First-principles data

MgTlO6I (P312), (11-20) surface, 10.4 Å film | SevenNet-0 (machine-learned potential) | surface energy: 0.90 J/m2
hexagonal tantalum ruthenium nitride (Ta₂RuN₃) (P6̄2m, #189), (101̄0) surface, 8.9 Å thick film | PBEsol | surface energy: 3.29 J/m2
monoclinic CsHSe (P2₁/m, #11), (100) surface, 9.5 Å thick film | r²SCAN | surface energy: 0.16 J/m2
hexagonal hafnium molybdenum nitride (HfMoN₂) (P6̄m2, #187), (112̄0) surface, 5.9 Å thick film | r²SCAN | surface energy: 2.39 J/m2